{"compound": "Ba2DyBiO6", "space_group": "Fm-3m, no. 225", "method": "r2SCAN", "formation energy per atom [eV/atom]": -2.68}
{"compound": "HoNi5Ga7", "space_group": "Imm2, no. 44", "method": "r2SCAN", "formation energy per atom [eV/atom]": -0.47}
{"compound": "Tb2Ni2Cd", "space_group": "Cmmm, no. 65", "method": "r2SCAN", "formation energy per atom [eV/atom]": -0.45}
{"compound": "LiBiO2", "space_group": "P4/nmm", "method": "rev-vdW-DF2", "formation energy per atom [eV/atom]": -1.56}